Within rev-vdW-DF2//r²SCAN+rVV10, the reaction Pb* + 2 F* + 2 PMe3(g) → Pb vacancy + PbF2(PMe3)2(g) at a top Pb atom (originally bonded to 7 F) on β-PbF2(111) surface (1.35 nm² cell) (remark: not checked against measurements; the vacancy's form may be peculiar to r2SCAN+rVV10) is found to have an overall reaction energy, normalised to the number of atoms removed of 1.91 eV.

Within ωB97M-V//r²SCAN+rVV10, the reaction Ti* + 4 F* + 4 SiH4(g) → Ti vacancy + TiH4(g) + 4 SiH3F(g) at a top Ti atom (originally bonded to 4 O and 2 F) on fluorinated anatase TiO2(101) (10.3 F nm⁻²) (1.16 nm² cell) (remark: r2SCAN+rVV10 missed its lab check on which materials etch) is found to have an overall reaction energy, normalised to the number of atoms removed of 7.64 eV.

Within r²SCAN+rVV10, the reaction Cu* + 2 Cl* + PF3(g) → Cu vacancy + CuCl2(PF3)(g) at a top Cu atom (originally bonded to 4 Cl) on CuCl2 (001) (1.67 nm² cell) (remark: not checked against measurements; a lower magnetic state may exist) is found to have an overall reaction energy, normalised to the number of atoms removed of 2.70 eV.

The etch reaction CaF2(s) + H(Me2amd)(g) → CaF(Me2amd)(g) + HF(g) (Me2amd = N,N'-dimethylacetamidinate) of solid CaF2 (Fm-3m) was studied in ωB97M-V//r²SCAN+rVV10 (remark: only r2SCAN+rVV10 has a lab check's verdict), where its overall reaction energy, normalised to the number of atoms removed equals 4.81 eV.

Within HSE06-D3(BJ)//r²SCAN+rVV10, the etch reaction AlF3(s) + 2 PEt3(g) → AlF3(PEt3)2(g) of solid AlF3 (R-3c) (remark: only r2SCAN+rVV10 has a lab check's verdict) is found to have an overall reaction energy, normalised to the number of atoms removed of 0.71 eV.

The reaction Zr* + 4 F* + 2 H(Me2amd)(g) → Zr vacancy + ZrF2(Me2amd)2(g) + 2 HF(g) (Me2amd = N,N'-dimethylacetamidinate) at a top Zr atom (originally bonded to 6 F; already out on the surface, 6.4 Å from its lattice site) on ZrO2(-111) (monoclinic, fluorinated surface, 18.0 F/nm²) (in a rebuilt form of the surface, 1.33 nm² cell) was studied in HSE06-D3(BJ)//r²SCAN+rVV10 (remark: r2SCAN+rVV10 missed its lab check on which materials etch; the last uptake includes an O atom's return to its site; the surface has many rebuilt forms, and lower ones may exist; the surface is metastable, as it has a lower form), where its overall reaction energy, normalised to the number of atoms removed equals 3.16 eV.

The reaction Sn* + 4 F* + 3 SiBr4(g) → Sn vacancy + SnFBr3(g) + 3 SiFBr3(g) at a top Sn atom (originally bonded to 6 F) on SnF4 (001) (1.65 nm² cell) was studied in RPBE//r²SCAN+rVV10 (remark: r2SCAN+rVV10 missed its lab check on which materials etch), where its overall reaction energy, normalised to the number of atoms removed equals -1.51 eV.

The etch reaction CuO(s) + 2 Hacnac(g) → Cu(acnac)2(g) + H2O(g) (acnac = 4-iminopent-2-en-2-olate) of solid CuO (P21/c) was studied in HSE06-D3(BJ)//r²SCAN+rVV10 (remark: only r2SCAN+rVV10 has a lab check's verdict; r2SCAN+rVV10 distorts this crystal's cell), where its overall reaction energy, normalised to the number of atoms removed equals 0.09 eV.

The reaction Zr* + 4 F* + 3 C2H6(g) → Zr vacancy + ZrF(C2H5)3(g) + 3 HF(g) at a top Zr atom (originally bonded to 6 F) on β-ZrF4(-111) surface (1.80 nm² cell) was studied in r²SCAN+rVV10 (remark: this method missed its lab check on which materials etch), where its overall reaction energy, normalised to the number of atoms removed equals 10.34 eV.

The reaction Ni* + 2 F* + CH3OH(g) → Ni vacancy + NiF(OCH3)(g) + HF(g) at a top Ni atom (originally bonded to 5 F) on NiF2 (110) (1.20 nm² cell) was studied in RPBE//r²SCAN+rVV10 (remark: r2SCAN+rVV10 missed its lab check on which materials etch), where its overall reaction energy, normalised to the number of atoms removed equals 2.64 eV.

The reaction Sc* + 3 F* + SiI4(g) → Sc vacancy + ScF2I(g) + SiFI3(g) at a top Sc atom (originally bonded to 6 F) on ScF3(100) at its sixfold site (1.62 nm² cell) was studied in HSE06-D3(BJ)//r²SCAN+rVV10 (remark: r2SCAN+rVV10 missed its lab check on which materials etch; includes a rearrangement of the surface; the vacancy's form may be peculiar to r2SCAN+rVV10), where its overall reaction energy, normalised to the number of atoms removed equals 4.78 eV.

The reaction Co* + 2 HCl(g) + CO(g) → Co vacancy holding 2 H + CoCl2(CO)(g) at a top Co atom (originally bonded to 5 O) on pristine CoO(100) surface (1.42 nm² cell) was studied in RPBE//r²SCAN+rVV10 (remark: not checked against measurements; a structure isn't fully relaxed; another spin state is close in energy), where its overall reaction energy, normalised to the number of atoms removed equals -1.49 eV.

Within ωB97M-V//r²SCAN+rVV10, the reaction Zr* + 4 F* + 2 HI(g) → Zr vacancy + ZrF2I2(g) + 2 HF(g) at a top Zr atom (originally bonded to 6 F) on β-ZrF4(-111) surface (1.80 nm² cell) (remark: r2SCAN+rVV10 missed its lab check on which materials etch) is found to have an overall reaction energy, normalised to the number of atoms removed of 3.45 eV.

The etch reaction 1/2 La2O3(s) + 3 HCl(g) + TMEDA(g) → LaCl3(TMEDA)(g) + 1.5 H2O(g) (TMEDA = tetramethylethylenediamine) of bulk La2O3 (P-3m1) was studied in HSE06-D3(BJ)//r²SCAN+rVV10 (remark: only r2SCAN+rVV10 has a lab check's verdict), where its overall reaction energy, normalised to the number of atoms removed equals -1.62 eV.

Within r²SCAN+rVV10, the reaction Y* + 3 F* + 3 SiBr4(g) → Y vacancy + YBr3(g) + 3 SiFBr3(g) at a top Y atom (originally bonded to 8 F) on YF3(010) (1.66 nm² cell) (remark: this method missed its lab check on which materials etch) is found to have an overall reaction energy, normalised to the number of atoms removed of 4.89 eV.